Relaxed structures from a DFT study of Mg on Ga's site at the Ga core of the 30° Shockley partial in GaSb (F-43m)

They can include metastable forms and reference structures, such as a clean host or a free molecule. Learned potentials proposed many of the starting structures, and made any amorphous part.

The defect in the dipole's cell (Ga287MgSb288, charge +1), relaxed in r2SCAN:
576
Lattice="23.1983 -21.2788 1.0439 21.9976 21.2788 -0.9209 0 0 17.3492" pbc="T T T"
Sb 13.517 10.187 -0.397
Ga 16.041 11.066 -0.256
Ga 31.077 11.066 -0.311
Sb 18.606 6.638 -0.203
Sb 26.132 6.623 -0.167
Ga 21.116 7.513 -0.169
Ga 28.629 7.502 -0.221
Sb 21.085 10.171 -0.184
Sb 28.594 10.155 -0.229
Ga 23.591 11.048 -0.178
Sb 16.062 13.728 -0.228
Ga 18.582 14.605 -0.154
Ga 26.092 14.589 -0.17
Ga 18.674 3.984 -0.129
Ga 26.208 3.968 -0.106
Sb 23.592 13.707 -0.14
Sb 26.124 17.246 -0.089
Sb 18.65 17.267 -0.056
Ga 23.833 0.43 0.05
Ga 21.17 18.152 -0.035
Sb 14.019 -0.479 0.149
Ga 16.463 0.452 0.057
Sb 34.098 -3.912 0.344
Ga 14.038 -3.142 0.305
Ga 29.059 -3.103 0.255
Ga 11.611 -6.825 0.503
Ga 34.162 -6.565 0.502
Sb 11.629 -4.212 0.508
Sb 9.079 -7.58 0.639
Ga 6.611 -3.127 0.769
Mg 36.689 -3.032 0.909
Sb 6.652 -0.45 0.932
Ga 4.216 0.484 1.047
Sb 44.594 -0.458 1.186
Ga 42.111 0.436 1.26
Sb 4.569 3.124 1.306
Ga 7.125 3.994 1.372
Sb 36.977 -0.335 1.517
Sb 7.183 6.655 1.476
Ga 37.322 4.054 1.637
Sb 37.361 6.696 1.675
Ga 9.72 7.508 1.688
Ga 12.258 11.121 1.74
Sb 12.361 3.048 1.828
Sb 34.824 3.253 1.846
Ga 32.365 7.564 1.807
Sb 32.343 10.204 1.83
Ga 14.867 3.98 1.945
Sb 14.812 6.64 1.856
Sb 29.892 6.631 1.938
Ga 17.33 7.519 1.949
Sb 17.31 10.178 1.925
Ga 27.342 11.037 1.948
Sb 10.368 -0.672 2.004
Ga 29.958 3.975 2.007
Sb 22.375 6.627 2.009
Ga 24.878 7.504 2.002
Sb 24.843 10.159 1.987
Ga 19.824 11.057 1.98
Sb 19.838 13.718 2.017
Sb 27.332 13.69 1.98
Ga 22.348 14.599 2.038
Sb 32.557 -0.437 2.129
Sb 19.944 3.092 2.063
Sb 27.47 3.085 2.065
Ga 22.447 3.971 2.075
Sb 22.405 17.259 2.13
Ga 24.91 18.153 2.105
Sb 25.135 -0.454 2.208
Ga 20.099 0.442 2.24
Ga 27.63 0.429 2.165
Sb 17.61 -0.447 2.287
Ga 12.736 0.442 2.262
Sb 20.262 -18.17 2.394
Ga 22.762 -17.267 2.352
Sb 22.837 -14.61 2.438
Ga 25.346 -13.725 2.443
Ga 22.833 -6.641 2.44
Sb 22.768 -3.986 2.368
Ga 17.755 -3.102 2.395
Ga 25.271 -3.108 2.371
Ga 17.852 -13.704 2.506
Sb 17.858 -11.054 2.53
Sb 25.37 -11.066 2.475
Ga 20.356 -10.175 2.479
Ga 27.885 -10.187 2.517
Sb 20.331 -7.52 2.459
Sb 27.875 -7.528 2.49
Ga 15.316 -6.661 2.539
Sb 15.274 -4.005 2.482
Sb 30.329 -3.98 2.477
Ga 32.841 -3.075 2.482
Ga 30.391 -6.641 2.565
Ga 10.339 -3.26 2.614
Sb 32.946 -11.092 2.677
Ga 12.852 -10.22 2.668
Sb 12.836 -7.577 2.696
Sb 35.48 -7.477 2.709
Ga 34.835 0.746 2.673
Ga 7.826 -6.712 2.825
Sb 7.844 -4.069 2.884
Ga 38.023 -6.627 2.99
Ga 8.112 0.458 2.993
Sb 38.12 -3.982 3.103
Ga 40.627 -3.14 3.198
Sb 3.052 -0.457 3.219
Ga 0.578 0.457 3.29
Sb 40.89 -0.473 3.425
Sb 8.434 3.073 3.527
Ga 38.439 0.456 3.564
Sb 38.555 3.13 3.772
Ga 11.001 3.889 3.92
Sb 10.997 6.579 3.889
Ga 36.116 7.562 3.86
Sb 13.517 10.187 3.937
Ga 33.628 4.187 4.011
Sb 33.592 6.792 3.996
Ga 13.515 7.508 3.997
Ga 31.096 11.056 4.024
Sb 18.599 6.631 4.134
Ga 28.64 7.515 4.112
Sb 28.601 10.167 4.106
Ga 16.044 11.053 4.088
Sb 16.065 13.715 4.117
Sb 16.152 3.093 4.157
Sb 31.216 3.088 4.162
Ga 18.667 3.974 4.211
Ga 26.211 3.967 4.228
Sb 26.144 6.624 4.167
Ga 21.11 7.51 4.169
Sb 21.087 10.169 4.15
Ga 23.594 11.05 4.158
Sb 23.605 13.71 4.193
Ga 18.583 14.597 4.192
Ga 26.109 14.596 4.166
Sb 26.161 17.257 4.243
Ga 31.294 0.402 4.298
Sb 23.717 3.087 4.253
Sb 18.675 17.257 4.313
Ga 21.181 18.152 4.324
Sb 28.816 -0.455 4.388
Sb 21.396 -0.45 4.393
Ga 16.294 0.448 4.426
Ga 23.884 0.435 4.37
Sb 24.001 -18.159 4.516
Ga 26.522 -17.257 4.525
Ga 21.51 -3.103 4.528
Sb 13.792 -0.474 4.543
Ga 19.036 -17.254 4.582
Sb 26.6 -14.601 4.616
Ga 21.593 -13.715 4.614
Sb 21.606 -11.059 4.646
Ga 24.112 -10.179 4.64
Sb 24.091 -7.523 4.619
Ga 19.079 -6.644 4.629
Ga 26.602 -6.649 4.643
Sb 19.018 -3.989 4.562
Sb 26.535 -3.993 4.566
Ga 14.011 -3.123 4.645
Ga 29.04 -3.102 4.607
Sb 19.096 -14.599 4.658
Ga 29.124 -13.719 4.678
Sb 29.161 -11.056 4.699
Ga 16.609 -10.18 4.709
Sb 16.585 -7.53 4.694
Sb 34.267 -3.871 4.73
Sb 14.122 -11.082 4.804
Ga 31.687 -10.171 4.817
Sb 31.705 -7.495 4.757
Ga 11.549 -6.65 4.849
Ga 34.228 -6.554 4.846
Sb 11.525 -3.979 4.86
Sb 9.073 -7.574 4.976
Ga 6.672 -3.14 5.099
Ga 36.86 -3.097 5.242
Sb 6.918 -0.474 5.209
Ga 34.899 0.711 5.185
Ga 4.419 0.457 5.337
Sb 44.52 -0.457 5.562
Ga 42.039 0.45 5.647
Sb 4.597 3.115 5.632
Sb 37.183 -0.464 5.714
Ga 7.14 3.987 5.691
Sb 7.195 6.65 5.801
Ga 37.345 4.08 5.945
Sb 37.367 6.713 6.015
Ga 9.726 7.506 6.018
Sb 34.879 3.206 6.096
Ga 12.26 11.105 6.079
Sb 12.322 3.029 6.185
Sb 14.799 6.622 6.197
Ga 32.355 7.581 6.198
Sb 32.34 10.217 6.193
Ga 14.848 3.955 6.29
Ga 29.946 3.981 6.308
Sb 22.379 6.626 6.342
Sb 29.884 6.638 6.279
Ga 17.322 7.501 6.289
Ga 24.881 7.502 6.333
Sb 17.313 10.161 6.263
Sb 24.844 10.157 6.322
Ga 19.827 11.045 6.317
Ga 27.342 11.032 6.286
Sb 27.329 13.683 6.323
Sb 32.749 -0.381 6.41
Sb 19.951 3.091 6.396
Sb 27.461 3.088 6.406
Ga 22.451 3.971 6.41
Sb 19.848 13.706 6.353
Ga 22.357 14.593 6.371
Ga 24.932 18.159 6.435
Ga 20.125 0.441 6.535
Ga 27.583 0.433 6.547
Sb 22.431 17.253 6.466
Sb 17.644 -0.452 6.556
Sb 25.1 -0.456 6.574
Sb 20.256 -18.162 6.739
Ga 22.76 -17.261 6.696
Sb 22.764 -3.986 6.713
Ga 17.755 -3.106 6.718
Ga 25.266 -3.108 6.714
Sb 22.835 -14.604 6.778
Ga 17.861 -13.701 6.84
Ga 25.344 -13.713 6.784
Sb 25.376 -11.055 6.812
Ga 20.357 -10.173 6.82
Sb 20.329 -7.519 6.803
Sb 27.892 -7.513 6.825
Ga 22.83 -6.641 6.783
Sb 15.275 -4.01 6.802
Sb 30.384 -3.955 6.795
Ga 32.908 -3.022 6.821
Ga 12.57 0.425 6.762
Sb 17.86 -11.051 6.871
Ga 27.893 -10.174 6.856
Ga 15.321 -6.664 6.865
Ga 30.414 -6.621 6.898
Sb 32.947 -11.093 7.013
Ga 12.851 -10.222 6.971
Sb 12.839 -7.581 6.962
Sb 35.475 -7.495 7.064
Ga 10.31 -3.256 7.138
Ga 7.822 -6.723 7.169
Ga 38.007 -6.651 7.321
Sb 7.822 -4.083 7.256
Sb 38.052 -3.985 7.453
Ga 40.593 -3.116 7.515
Sb 3.113 -0.449 7.483
Ga 7.94 0.484 7.497
Ga 0.636 0.46 7.571
Sb 10.292 -0.664 7.751
Sb 40.766 -0.449 7.808
Sb 8.395 3.095 7.883
Ga 38.269 0.476 7.966
Sb 38.513 3.138 8.105
Sb 10.986 6.586 8.23
Ga 36.11 7.57 8.201
Ga 10.979 3.901 8.269
Ga 33.648 4.01 8.315
Sb 33.627 6.667 8.319
Ga 13.511 7.505 8.336
Sb 13.518 10.182 8.276
Sb 28.593 10.156 8.447
Ga 16.045 11.05 8.416
Ga 31.075 11.068 8.368
Sb 16.072 13.716 8.445
Sb 16.171 3.089 8.492
Sb 31.182 3.115 8.488
Ga 18.676 3.977 8.544
Sb 18.61 6.629 8.469
Sb 26.131 6.624 8.508
Ga 21.118 7.509 8.505
Ga 28.628 7.503 8.454
Sb 21.09 10.166 8.489
Ga 23.596 11.044 8.496
Sb 23.598 13.703 8.534
Ga 18.593 14.595 8.52
Ga 26.097 14.588 8.504
Ga 31.413 0.47 8.555
Sb 23.71 3.086 8.593
Ga 26.205 3.971 8.568
Sb 26.136 17.245 8.587
Sb 18.666 17.257 8.62
Ga 21.186 18.153 8.643
Sb 21.34 -0.449 8.744
Sb 28.916 -0.447 8.687
Ga 23.831 0.432 8.722
Ga 16.463 0.451 8.731
Sb 24.016 -18.157 8.846
Sb 14.019 -0.48 8.823
Ga 19.018 -17.269 8.925
Ga 26.535 -17.259 8.851
Sb 26.606 -14.603 8.945
Sb 18.999 -3.986 8.9
Sb 26.558 -3.984 8.895
Ga 21.492 -3.102 8.864
Ga 29.074 -3.099 8.928
Sb 19.084 -14.61 8.999
Ga 21.585 -13.723 8.955
Ga 29.132 -13.73 9.009
Sb 21.607 -11.064 8.983
Sb 29.162 -11.064 9.035
Ga 16.596 -10.184 9.048
Ga 24.114 -10.179 8.978
Sb 16.567 -7.531 9.035
Sb 24.1 -7.522 8.954
Ga 19.062 -6.642 8.969
Ga 26.612 -6.642 8.977
Ga 14.037 -3.143 8.98
Sb 14.097 -11.06 9.145
Sb 31.696 -7.5 9.099
Sb 34.229 -3.878 9.092
Ga 31.687 -10.177 9.155
Ga 11.611 -6.825 9.179
Ga 34.217 -6.564 9.197
Sb 11.629 -4.211 9.183
Sb 9.079 -7.579 9.316
Ga 6.619 -3.127 9.444
Ga 36.775 -3.045 9.599
Sb 6.654 -0.449 9.608
Ga 4.218 0.485 9.724
Sb 44.597 -0.457 9.861
Ga 42.117 0.443 9.936
Sb 4.571 3.125 9.981
Ga 7.126 3.994 10.047
Sb 36.942 -0.403 10.113
Sb 7.183 6.654 10.151
Ga 37.32 4.048 10.314
Sb 37.357 6.689 10.35
Ga 9.72 7.504 10.362
Ga 12.259 11.099 10.419
Sb 12.361 3.047 10.502
Sb 34.837 3.207 10.516
Sb 14.812 6.636 10.53
Ga 32.364 7.563 10.486
Sb 32.342 10.203 10.508
Ga 14.867 3.977 10.619
Sb 29.89 6.632 10.614
Ga 17.333 7.506 10.619
Sb 17.319 10.162 10.591
Ga 27.342 11.037 10.623
Sb 10.368 -0.672 10.679
Sb 19.944 3.091 10.74
Sb 27.466 3.087 10.739
Ga 29.954 3.976 10.682
Sb 22.375 6.626 10.685
Ga 24.877 7.503 10.678
Sb 24.844 10.158 10.664
Ga 19.829 11.051 10.653
Sb 19.845 13.712 10.693
Sb 27.334 13.689 10.656
Ga 22.354 14.595 10.71
Sb 32.524 -0.445 10.805
Ga 27.624 0.433 10.838
Ga 22.446 3.97 10.75
Sb 22.419 17.254 10.801
Ga 24.92 18.153 10.778
Sb 25.13 -0.454 10.881
Ga 12.737 0.441 10.936
Ga 20.099 0.442 10.915
Ga 22.766 -17.266 11.028
Sb 22.763 -3.987 11.038
Ga 25.264 -3.108 11.035
Sb 17.61 -0.447 10.962
Sb 20.265 -18.169 11.07
Sb 22.837 -14.61 11.113
Ga 25.347 -13.724 11.118
Sb 25.372 -11.065 11.149
Sb 20.329 -7.523 11.132
Ga 22.83 -6.642 11.112
Sb 30.353 -3.981 11.14
Ga 17.753 -3.102 11.07
Ga 17.85 -13.712 11.181
Sb 17.856 -11.06 11.204
Ga 20.353 -10.178 11.152
Ga 27.888 -10.186 11.191
Sb 27.879 -7.527 11.162
Ga 15.315 -6.66 11.215
Ga 30.396 -6.641 11.243
Sb 15.272 -4.005 11.158
Ga 32.87 -3.065 11.198
Ga 12.849 -10.218 11.345
Ga 10.341 -3.261 11.29
Sb 32.944 -11.095 11.354
Sb 12.835 -7.576 11.372
Sb 35.478 -7.501 11.403
Ga 34.813 0.693 11.36
Ga 7.826 -6.71 11.501
Ga 38.012 -6.659 11.646
Sb 7.846 -4.068 11.561
Sb 38.065 -3.995 11.731
Ga 8.113 0.457 11.668
Ga 40.613 -3.134 11.84
Sb 3.052 -0.457 11.894
Ga 0.576 0.455 11.968
Sb 40.887 -0.476 12.092
Ga 38.412 0.378 12.229
Sb 8.434 3.071 12.201
Sb 38.54 3.075 12.43
Ga 36.113 7.558 12.534
Ga 11 3.887 12.594
Sb 10.996 6.575 12.563
Sb 13.517 10.178 12.616
Ga 33.634 4.157 12.677
Sb 33.594 6.768 12.666
Ga 13.515 7.501 12.673
Ga 16.047 11.038 12.743
Ga 31.094 11.058 12.699
Sb 16.152 3.093 12.833
Sb 31.211 3.084 12.835
Sb 18.599 6.631 12.811
Sb 26.143 6.624 12.843
Ga 21.11 7.51 12.845
Ga 28.638 7.515 12.788
Sb 21.086 10.169 12.827
Sb 28.6 10.167 12.782
Ga 23.593 11.05 12.834
Sb 16.072 13.694 12.769
Ga 26.108 14.596 12.841
Sb 23.716 3.087 12.929
Ga 18.667 3.974 12.888
Ga 26.209 3.968 12.904
Sb 23.604 13.71 12.87
Ga 18.583 14.594 12.861
Sb 26.161 17.257 12.92
Ga 23.883 0.434 13.045
Ga 31.278 0.401 12.983
Sb 18.662 17.255 12.963
Ga 21.172 18.148 12.977
Sb 28.803 -0.459 13.059
Sb 21.395 -0.45 13.069
Ga 16.294 0.448 13.101
Sb 24.001 -18.16 13.191
Ga 26.522 -17.259 13.2
Sb 19.018 -3.99 13.235
Sb 26.52 -3.999 13.225
Ga 21.51 -3.104 13.201
Sb 13.793 -0.473 13.218
Ga 19.019 -17.278 13.256
Sb 19.086 -14.619 13.332
Sb 26.598 -14.603 13.291
Ga 21.584 -13.727 13.289
Sb 21.6 -11.068 13.319
Ga 24.106 -10.186 13.313
Sb 24.085 -7.529 13.291
Ga 26.594 -6.655 13.313
Ga 19.078 -6.645 13.303
Ga 14.012 -3.123 13.321
Ga 29.019 -3.108 13.255
Ga 29.122 -13.723 13.353
Sb 29.158 -11.06 13.374
Ga 16.607 -10.183 13.383
Sb 16.584 -7.533 13.368
Sb 31.699 -7.503 13.435
Sb 34.244 -3.881 13.435
Sb 14.12 -11.086 13.478
Ga 31.684 -10.178 13.495
Ga 11.548 -6.649 13.525
Ga 34.222 -6.566 13.536
Sb 11.525 -3.978 13.537
Sb 9.073 -7.572 13.652
Ga 6.672 -3.14 13.776
Ga 36.84 -3.115 13.917
Sb 6.918 -0.474 13.884
Ga 34.896 0.669 13.875
Ga 4.418 0.455 14.012
Sb 44.508 -0.461 14.233
Ga 42.022 0.439 14.335
Sb 4.596 3.112 14.307
Sb 37.183 -0.487 14.417
Ga 7.138 3.984 14.365
Sb 7.192 6.646 14.476
Ga 37.341 4.057 14.604
Sb 37.364 6.696 14.682
Ga 9.724 7.502 14.692
Sb 34.876 3.177 14.769
Ga 12.255 11.105 14.755
Sb 12.322 3.03 14.86
Sb 14.799 6.623 14.875
Ga 32.357 7.576 14.863
Sb 17.306 10.17 14.936
Sb 32.341 10.212 14.863
Ga 14.848 3.956 14.966
Ga 29.946 3.979 14.983
Sb 22.378 6.627 15.019
Sb 29.884 6.636 14.952
Ga 17.32 7.509 14.964
Ga 24.88 7.503 15.009
Sb 24.842 10.158 14.999
Ga 19.822 11.05 14.991
Ga 27.34 11.033 14.962
Sb 19.842 13.71 15.03
Sb 27.327 13.684 14.999
Ga 22.351 14.596 15.044
Sb 32.728 -0.41 15.082
Sb 19.95 3.093 15.074
Sb 27.461 3.084 15.081
Ga 22.451 3.971 15.086
Sb 22.415 17.256 15.132
Ga 24.92 18.157 15.105
Sb 17.645 -0.452 15.232
Sb 25.099 -0.457 15.249
Ga 20.126 0.442 15.211
Ga 27.582 0.429 15.225
Sb 20.249 -18.17 15.415
Ga 22.754 -17.267 15.369
Sb 22.763 -3.989 15.385
Sb 30.315 -3.975 15.444
Ga 17.758 -3.106 15.394
Ga 25.265 -3.111 15.385
Ga 12.57 0.426 15.437
Sb 22.829 -14.61 15.452
Ga 17.856 -13.709 15.513
Ga 25.338 -13.72 15.457
Sb 17.857 -11.057 15.544
Sb 25.367 -11.063 15.485
Ga 20.354 -10.177 15.493
Ga 27.883 -10.185 15.53
Sb 20.327 -7.522 15.477
Sb 27.875 -7.526 15.496
Ga 15.322 -6.664 15.539
Ga 22.829 -6.644 15.456
Sb 15.277 -4.01 15.477
Ga 32.813 -3.059 15.492
Ga 12.852 -10.224 15.645
Sb 12.84 -7.582 15.636
Ga 30.392 -6.638 15.571
Sb 32.944 -11.101 15.689
Sb 35.474 -7.501 15.745
Ga 7.82 -6.722 15.845
Ga 10.309 -3.255 15.814
Sb 7.82 -4.083 15.933
Ga 38.022 -6.669 15.96
Sb 38.064 -4.043 16.071
Ga 40.569 -3.14 16.164
Sb 3.108 -0.45 16.155
Ga 0.629 0.455 16.244
Ga 7.94 0.484 16.172
Sb 10.292 -0.663 16.426
Sb 40.745 -0.464 16.488
Sb 8.395 3.095 16.558
Ga 38.255 0.493 16.691
Sb 38.519 3.155 16.774
Ga 10.978 3.902 16.944
Sb 10.986 6.587 16.905
Ga 36.113 7.564 16.871
Ga 33.645 4.014 16.981
Sb 33.627 6.669 16.986
Ga 13.51 7.51 17.012
Ga 31.422 0.465 17.238
Sb 16.171 3.09 17.168
Sb 31.182 3.111 17.161
Sb 23.712 3.085 17.269
Sb 28.921 -0.45 17.363
Sb 21.341 -0.45 17.42
Sb 24.01 -18.162 17.52
Ga 26.529 -17.265 17.525
Ga 21.497 -3.103 17.541
Ga 19.02 -17.26 17.599
Sb 26.599 -14.61 17.618
Ga 21.586 -13.72 17.63
Sb 24.097 -7.523 17.629
Ga 19.064 -6.642 17.643
Sb 19.003 -3.986 17.576
Sb 26.547 -3.986 17.571
Sb 19.086 -14.603 17.674
Ga 29.124 -13.74 17.683
Sb 21.607 -11.062 17.657
Sb 29.149 -11.078 17.708
Ga 16.596 -10.185 17.721
Ga 24.112 -10.18 17.653
Sb 16.568 -7.531 17.709
Ga 26.608 -6.645 17.652
Sb 14.099 -11.064 17.816
Ga 31.669 -10.198 17.83
Sb 31.667 -7.532 17.769
